Relaxed structures from a DFT study of Si on In's site next to a vacancy of In in InGaAs2 (P-4m2)

They can include metastable forms and reference structures, such as a clean host or a free molecule. Learned potentials proposed many of the starting structures, and made any amorphous part.

A periodic cell (As128Ga64In62Si, charge -1, net moment 1 μB), relaxed in r2SCAN:
255
Lattice="-16.6121 0 11.8449 16.6121 0 11.8449 0 16.6121 -11.8449" pbc="T T T"
As 0.036 14.503 -10.247
As -2.076 16.599 -7.522
As 2.088 16.59 -7.534
In 0.053 12.479 -5.971
In -4.148 12.459 -5.923
In -4.157 16.6 -5.919
In 0.009 16.604 -5.931
As -0.001 6.233 -4.326
As -4.167 10.386 -4.318
As 0.005 10.403 -4.344
As 4.152 10.396 -4.34
As -8.38 14.54 -4.254
As -4.183 14.528 -4.31
As -0.006 14.529 -4.327
As 4.152 14.533 -4.327
As 8.311 14.529 -4.327
Ga -2.079 6.231 -2.962
Ga 2.073 6.235 -2.964
Ga -2.077 10.391 -2.975
Ga 2.078 10.389 -2.975
Ga -2.092 14.532 -2.964
Ga 2.075 14.541 -2.965
Ga 6.23 14.541 -2.965
Ga -6.274 14.516 -2.945
As -2.084 8.311 -1.604
As 2.074 8.311 -1.602
As -6.346 12.45 -1.571
As -2.12 12.459 -1.595
As 2.065 12.461 -1.599
As 6.24 12.461 -1.599
As -6.288 16.602 -1.586
As -2.101 16.61 -1.598
As 10.406 16.61 -1.598
As -14.352 16.585 -1.45
As -10.568 16.585 -1.45
In -0.011 4.147 0.004
In -4.161 4.152 0.005
In -4.168 8.308 -0.003
In -0.007 8.307 -0.005
In 4.152 8.282 -0.004
In -8.529 12.437 -0.028
In -4.226 12.454 -0.004
In -0.025 12.46 -0.007
In 4.152 12.453 -0.004
In 8.33 12.46 -0.007
In -16.554 16.582 0.03
In -8.366 16.582 0.03
In -4.189 16.606 0.001
In 12.494 16.606 0.001
Si -12.46 16.546 0.073
As -12.46 14.471 1.255
As -12.46 10.738 1.419
As -4.161 2.071 1.605
As -0.012 2.067 1.596
As -8.319 6.241 1.6
As -4.165 6.23 1.605
As -0.01 6.227 1.594
As 4.152 6.188 1.59
As 8.315 6.227 1.594
As -8.363 10.387 1.608
As -4.169 10.384 1.603
As -0.009 10.384 1.595
As 4.152 10.369 1.593
As 8.314 10.384 1.595
As 12.474 10.384 1.603
As -8.343 14.503 1.597
As -4.166 14.53 1.601
As -0.007 14.536 1.595
As 4.152 14.537 1.592
As 8.312 14.536 1.595
As 12.471 14.53 1.601
Ga -14.413 14.579 2.84
Ga -10.507 14.579 2.839
Ga 2.076 2.017 2.929
Ga -14.393 10.385 2.888
Ga -10.527 10.385 2.888
Ga -6.269 10.387 2.941
Ga -6.256 14.52 2.949
Ga 14.56 14.52 2.949
Ga -6.241 2.07 2.974
Ga -2.085 2.069 2.969
Ga -10.4 6.246 2.968
Ga -6.251 6.228 2.969
Ga -2.085 6.231 2.964
Ga 2.071 6.214 2.95
Ga 6.234 6.214 2.95
Ga 10.39 6.231 2.964
Ga -2.083 10.39 2.966
Ga 2.071 10.378 2.957
Ga 6.234 10.378 2.957
Ga 10.388 10.39 2.966
Ga -2.081 14.532 2.965
Ga 2.074 14.53 2.957
Ga 6.23 14.53 2.957
Ga 10.386 14.532 2.965
As -14.5 12.495 4.249
As -10.419 12.495 4.249
As -6.248 4.144 4.342
As 2.098 4.116 4.282
As 6.207 4.116 4.282
As -2.078 4.151 4.327
As -10.395 8.326 4.314
As -6.239 8.312 4.321
As -2.075 8.311 4.329
As 2.072 8.292 4.308
As 6.233 8.292 4.308
As 10.379 8.311 4.329
As -6.241 12.455 4.324
As -2.065 12.466 4.342
As 2.075 12.456 4.322
As 6.23 12.456 4.322
As 10.37 12.466 4.342
As 14.546 12.455 4.324
As -10.395 16.59 4.311
As -6.231 16.599 4.323
As -2.062 16.603 4.342
As 10.367 16.603 4.342
In 4.152 0.004 5.922
In -4.159 4.149 5.927
In 0.019 4.141 5.904
In 4.152 4.146 5.917
In 8.286 4.142 5.904
In 12.464 4.149 5.927
In -12.46 4.157 5.926
In -16.595 8.314 5.911
In -12.46 8.304 5.917
In -8.325 8.314 5.911
In -4.159 8.312 5.92
In 0.009 8.316 5.931
In 4.152 8.294 5.904
In 8.296 8.316 5.931
In 12.464 8.312 5.92
In 4.152 12.445 5.927
In -12.46 12.472 5.884
In -8.36 12.479 5.874
In -4.16 12.459 5.922
In -8.316 16.604 5.914
In -4.15 16.6 5.926
In -8.33 4.129 5.953
In 0.018 12.473 5.956
In 8.287 12.473 5.956
In 0.022 16.591 5.951
In 8.283 16.591 5.951
As -12.46 2.071 7.523
As -4.167 2.068 7.525
As 0 2.072 7.517
As 4.152 2.076 7.525
As 8.305 2.072 7.517
As 12.472 2.068 7.525
As -12.46 6.231 7.527
As -8.306 6.233 7.519
As -4.152 6.231 7.518
As 0.015 6.223 7.51
As 4.152 6.224 7.511
As 8.29 6.223 7.51
As 12.457 6.231 7.519
As -8.312 10.403 7.5
As -4.14 10.386 7.527
As 0.028 10.389 7.539
As 4.153 10.356 7.495
As 8.277 10.389 7.539
As -4.124 14.528 7.535
As 4.153 14.546 7.497
As -8.351 2.045 7.571
As 0.073 14.539 7.591
Ga -14.48 2.054 8.949
Ga -10.44 2.054 8.949
Ga -6.247 2.064 8.894
Ga -2.082 2.076 8.882
Ga 2.075 2.085 8.889
Ga 6.23 2.085 8.889
Ga 10.387 2.076 8.882
Ga -10.381 6.235 8.881
Ga -6.229 6.231 8.883
Ga -2.067 6.231 8.875
Ga 10.372 6.231 8.875
Ga 2.086 6.253 8.895
Ga 6.219 6.253 8.896
Ga -10.386 10.389 8.87
Ga -6.23 10.391 8.87
Ga -2.051 10.387 8.889
Ga 2.117 10.436 8.923
Ga 6.188 10.436 8.923
Ga 10.356 10.387 8.889
Ga -6.215 14.532 8.881
Ga -2.033 14.516 8.9
Ga 2.178 14.433 8.979
Ga 6.127 14.433 8.979
As 2.07 0.004 10.249
As 6.235 0.004 10.249
As -6.224 4.149 10.247
As 14.529 4.149 10.247
As -2.073 4.154 10.244
As 2.079 4.163 10.247
As 6.226 4.163 10.247
As 10.378 4.154 10.244
As -10.381 8.311 10.243
As -6.224 8.311 10.241
As -2.059 8.304 10.246
As 10.364 8.304 10.246
As -14.544 4.159 10.253
As -10.376 4.159 10.253
As 2.116 8.323 10.253
As 6.189 8.323 10.253
As -1.962 12.45 10.274
As -6.187 12.459 10.25
As -2.019 16.602 10.259
As 2.442 12.42 10.365
As 5.862 12.42 10.365
In -0.015 0.002 11.842
In 4.152 0.014 11.845
In 8.32 0.002 11.842
In -12.46 4.113 11.825
In -8.296 4.147 11.849
In -4.146 4.152 11.85
In 0.005 4.165 11.848
In 8.3 4.165 11.848
In -8.3 8.307 11.84
In -4.14 8.308 11.842
In 0.034 8.326 11.839
In 8.271 8.326 11.839
In 0.221 12.437 11.817
In -4.082 12.454 11.84
In 4.152 4.203 11.854
In 4.153 8.491 11.939
As -12.46 1.92 13.31
As -8.295 2.067 13.441
As -4.147 2.071 13.45
As -0.001 2.08 13.441
As 4.152 2.099 13.437
As 8.306 2.08 13.441
As -4.142 6.23 13.45
As 0.012 6.241 13.445
As 4.152 6.294 13.432
As 0.056 10.387 13.453
Ga -10.384 2.017 14.774
Ga -6.222 2.069 14.814
Ga -2.067 2.07 14.819
Ga 2.077 2.08 14.804
Ga 6.227 2.08 14.804
Ga -2.057 6.228 14.814
Ga 2.093 6.246 14.813
Ga -2.038 10.387 14.786
As 2.073 0 16.161
As 6.232 0 16.161
As -2.059 4.144 16.187
As -6.229 4.151 16.172
As 2.078 4.153 16.17
As 6.227 4.153 16.17
As -2.068 8.312 16.166
As 2.088 8.326 16.159
In 4.152 0.001 17.753
In 0.023 4.129 17.798
As 0.044 2.045 19.416
Ga -2.06 2.064 20.739

A periodic cell (As128Ga64In62Si, charge -2), relaxed in r2SCAN:
255
Lattice="-16.6121 0 11.8449 16.6121 0 11.8449 0 16.6121 -11.8449" pbc="T T T"
As -0.043 14.889 -10.46
Ga -1.963 14.54 -8.965
Ga 1.91 14.605 -9.018
In 0.013 12.471 -5.963
In 4.125 12.477 -5.955
In -0.001 8.296 -5.917
In -4.138 12.464 -5.934
As -0.004 6.22 -4.317
As -4.151 10.385 -4.328
As 0.006 10.394 -4.341
As 4.146 10.398 -4.341
As -4.162 14.54 -4.325
As -0.004 14.538 -4.338
As 4.147 14.54 -4.332
As 8.305 14.539 -4.326
As -8.341 14.559 -4.283
Ga -2.07 10.377 -2.966
Ga 2.072 10.379 -2.965
Ga 6.221 10.392 -2.973
Ga -6.237 14.534 -2.96
Ga -2.078 14.533 -2.969
Ga 2.067 14.536 -2.969
Ga 6.225 14.54 -2.968
Ga 10.397 14.554 -2.964
Ga -2.074 6.189 -2.933
Ga 2.063 6.201 -2.941
As -2.076 8.297 -1.602
As 2.071 8.299 -1.6
As -6.229 12.454 -1.598
As -2.075 12.456 -1.599
As 2.075 12.457 -1.6
As 6.229 12.463 -1.6
In -4.15 8.293 0.006
In -0.005 8.271 0.008
In 4.145 8.27 0.002
In 8.304 8.314 -0.002
In 4.152 12.448 0.001
In -8.309 12.452 -0.005
In -4.15 12.455 0.003
In 0 12.451 0.006
In 8.315 12.467 -0.004
In 12.485 12.493 0.001
In -0.023 3.985 0.098
As -0.043 1.723 1.385
As -12.499 14.717 1.451
As -4.123 2.045 1.596
As -8.306 6.223 1.601
As -4.153 6.212 1.6
As -0.009 6.18 1.583
As 4.14 6.172 1.588
As 8.303 6.233 1.598
As -12.472 10.44 1.588
As -8.309 10.379 1.598
As -4.147 10.38 1.605
As -0.001 10.368 1.599
As 4.15 10.362 1.598
As 8.306 10.389 1.601
As 12.46 10.4 1.6
As -8.3 14.53 1.594
As -4.146 14.535 1.603
As 0.002 14.534 1.603
As 4.155 14.531 1.597
As 8.316 14.54 1.6
As 12.489 14.567 1.596
Ga 1.91 2.007 2.826
Ga -6.196 2.067 2.942
Ga -1.963 2.072 2.879
Ga 6.214 6.211 2.949
Ga -10.398 10.401 2.949
Ga 10.416 14.545 2.942
Ga -10.416 14.593 2.887
Ga -10.385 6.233 2.964
Ga -6.225 6.218 2.967
Ga -2.069 6.222 2.966
Ga 2.054 6.203 2.955
Ga 10.384 6.229 2.963
Ga -6.228 10.383 2.963
Ga -2.068 10.394 2.981
Ga 2.073 10.379 2.97
Ga 6.227 10.379 2.964
Ga 10.387 10.394 2.967
Ga 14.543 10.39 2.966
Ga -6.224 14.535 2.965
Ga -2.069 14.542 2.981
Ga 2.081 14.539 2.971
Ga 6.237 14.536 2.957
As -2.083 0 4.294
As 2.065 0 4.295
As -6.235 4.137 4.333
As -2.073 4.136 4.304
As 2.081 4.091 4.252
As 6.196 4.107 4.272
As -10.391 8.319 4.319
As -6.228 8.304 4.325
As -2.077 8.309 4.326
As 2.072 8.292 4.318
As 6.221 8.293 4.319
As 10.384 8.308 4.325
As -14.531 12.521 4.252
As -10.416 12.505 4.272
As -6.226 12.46 4.328
As 2.071 12.461 4.334
As 6.224 12.461 4.331
As 10.377 12.475 4.333
As 14.539 12.476 4.304
As -2.058 12.472 4.353
In -8.304 0 5.923
In -4.129 0 5.904
In -0.017 0 5.888
In 4.118 0 5.901
In -12.466 4.141 5.938
In -8.315 4.133 5.94
In -4.138 4.148 5.911
In 0.013 4.141 5.881
In 4.125 4.135 5.89
In 8.279 4.128 5.891
In 12.465 4.132 5.942
In -12.469 8.305 5.923
In -8.31 8.312 5.917
In -4.15 8.315 5.929
In -0.001 8.316 5.928
In 4.143 8.307 5.923
In 8.302 8.3 5.917
In 12.462 8.297 5.929
In -8.333 12.484 5.891
In -4.147 12.48 5.942
In 4.146 12.471 5.938
In 8.297 12.479 5.94
In 0.02 12.513 5.982
As -12.485 2.067 7.546
As -4.162 2.072 7.52
As -0.004 2.074 7.507
As 4.147 2.072 7.513
As 8.305 2.073 7.519
As 12.483 2.067 7.544
As -12.47 6.229 7.527
As -8.307 6.231 7.518
As -4.151 6.227 7.517
As 0.006 6.218 7.504
As 4.146 6.214 7.504
As 8.295 6.211 7.502
As 12.462 6.221 7.528
As -8.317 10.401 7.502
As -4.15 10.391 7.528
As -0.004 10.392 7.527
As 4.142 10.383 7.527
As 8.305 10.381 7.518
As -4.129 14.545 7.544
As 4.127 14.545 7.546
As -8.341 2.053 7.561
As 0.035 14.569 7.606
Ga -10.44 2.076 8.919
Ga -6.237 2.078 8.884
Ga -2.078 2.08 8.876
Ga 2.067 2.076 8.876
Ga 6.225 2.072 8.876
Ga 10.397 2.058 8.881
Ga -10.388 6.236 8.878
Ga -6.226 6.239 8.882
Ga -2.07 6.235 8.879
Ga 2.072 6.233 8.88
Ga 6.221 6.22 8.872
Ga 10.378 6.208 8.877
Ga -6.234 10.404 8.877
Ga -2.074 10.423 8.911
Ga 2.063 10.411 8.904
Ga 6.225 10.376 8.878
Ga 10.386 10.373 8.882
Ga 6.172 14.536 8.919
Ga -14.498 1.964 9.028
Ga 2.114 14.648 9.028
Ga -2.068 14.669 8.982
As -2.089 0 10.245
As 2.076 0 10.246
As 6.25 0 10.25
As 6.229 4.149 10.245
As 10.392 4.141 10.247
As -6.229 4.158 10.247
As -2.075 4.156 10.246
As 2.075 4.154 10.245
As -10.388 8.313 10.243
As -6.23 8.318 10.243
As -2.076 8.315 10.243
As 2.071 8.313 10.245
As 6.224 8.299 10.243
As 10.382 8.294 10.243
As -6.22 12.471 10.247
As -6.269 0 10.252
As 10.453 0 10.265
As -14.587 4.132 10.264
As 14.56 4.114 10.253
As -10.391 4.165 10.251
As 6.221 12.447 10.251
As -2.052 12.498 10.253
As 2.025 12.48 10.264
As -10.54 0 10.383
As -14.604 0 10.598
Si -12.529 0 11.779
In -4.173 0 11.846
In -0.006 0 11.846
In 4.163 0 11.841
In 8.355 0 11.834
In 12.653 0 11.767
In -12.496 4.092 11.812
In 8.315 4.145 11.841
In 12.485 4.119 11.846
In -8.309 4.16 11.84
In -4.15 4.157 11.848
In 4.152 4.165 11.846
In 4.145 8.342 11.847
In 8.304 8.298 11.843
In 4.116 12.52 11.812
In -8.345 0 11.863
In 0.001 4.161 11.851
In -4.15 8.319 11.851
In -0.005 8.341 11.853
In -0.023 12.628 11.943
As -12.499 1.895 13.296
As -8.3 2.082 13.439
As -4.146 2.077 13.448
As 0.002 2.078 13.448
As 4.155 2.081 13.442
As 8.316 2.072 13.445
As -4.147 6.232 13.449
As -0.001 6.244 13.444
As 4.15 6.25 13.443
As -0.009 10.432 13.428
Ga -10.416 2.019 14.732
Ga -6.224 2.077 14.81
Ga -2.069 2.07 14.826
Ga 2.081 2.073 14.815
Ga 6.237 2.076 14.802
Ga -2.068 6.218 14.826
Ga 2.073 6.233 14.814
Ga 2.054 10.409 14.8
As -10.396 0 16.161
As -6.225 0 16.17
As -2.063 0 16.196
As 2.073 0 16.182
As 6.227 0 16.171
As 10.384 0 16.173
As -2.058 4.14 16.197
As -6.226 4.152 16.173
As 2.071 4.151 16.179
As 6.223 4.151 16.176
As -2.077 8.303 16.171
As 2.072 8.32 16.163
In -8.311 0 17.759
In -4.154 0 17.788
In 0.013 0 17.821
In 4.156 0 17.782
In 0.02 4.099 17.826
As 0.035 2.043 19.451
Ga -2.068 1.943 20.826
As -1.716 0 22.281
